Simulation summary

With r2SCAN, we obtain for the (0001) surface of beta-Si3N4 (P63/m) (slab thickness = 7.3 Å) an electron affinity χ of 3.5 eV. Measurements on Si3N4 (amorphous) find an electron affinity of 2.1 eV.